C on the O site next to Sr on the Zr site in m-zirconia (charge -1, spin 1/2, on the O site with 3 Zr at a mean 2.09 Å, about C1 symmetry, nucleus: Zr with 6 O at 2.04 to 2.32 Å and 1 C at 2.27 Å, 2.27 Å from the atom with the most spin) was studied in HSE06 (remark: the isotropic part is numerically unsure by about 3 MHz; the isotropic part lacks core polarization), where its principal ⁹¹Zr hyperfine value (smallest in size) equals 11.0 MHz, its principal ⁹¹Zr hyperfine value (middle in size) equals 14.3 MHz and its principal ⁹¹Zr hyperfine value (largest in size) equals 15.0 MHz.
Within HSE06, Rh on the Hf site in ordered Hf₀.₅Zr₀.₅O₂ in #7 (polar orthorhombic phase, Hf and Zr in alternate (001) planes, charge +1, spin 1, about C1 symmetry, nucleus: Zr with 7 O at 2.06 to 2.28 Å, 3.64 Å from the atom with the most spin) (remark: hardly checked against measurements for such a metal; the isotropic part is numerically unsure by about 3 MHz; the isotropic part lacks core polarization) is found to have a principal ⁹¹Zr hyperfine value (smallest in size) of -3.76 MHz, a principal ⁹¹Zr hyperfine value (middle in size) of -3.98 MHz and a principal ⁹¹Zr hyperfine value (largest in size) of -6.87 MHz.
Within HSE06, Sc on the Al site next to Zr on the Al site in AlN (aluminum nitride) (charge -1, spin 1, about Cs symmetry, nucleus: Zr with 5 N at 2.09 to 2.71 Å, part of the defect and with the most spin) (remark: hardly checked against measurements for such a metal; much of the isotropic part may be the PAW potential's error; the isotropic part is numerically unsure by about 3 MHz; the orbital term is left out, and may be large; the isotropic part lacks core polarization) is found to have a principal ⁹¹Zr hyperfine value (smallest in size) of 6.55 MHz, a principal ⁹¹Zr hyperfine value (middle in size) of 27.0 MHz and a principal ⁹¹Zr hyperfine value (largest in size) of 27.3 MHz.
Within HSE06, C on the O site next to Zr on the Hf site in ferroelectric orthorhombic hafnium oxide (charge -1, spin 1/2, on the O site with 4 Hf at a mean 2.18 Å, about C1 symmetry, nucleus: Zr with 6 O at 2.05 to 2.29 Å and 1 C at 2.19 Å, part of the defect, 2.19 Å from the atom with the most spin) (remark: this charge is never the stable one; the isotropic part is numerically unsure by about 3 MHz; the electron may be partly the host's own; the isotropic part lacks core polarization) is found to have a principal ⁹¹Zr hyperfine value (smallest in size) of -30.6 MHz, a principal ⁹¹Zr hyperfine value (middle in size) of -35.4 MHz and a principal ⁹¹Zr hyperfine value (largest in size) of -59.3 MHz.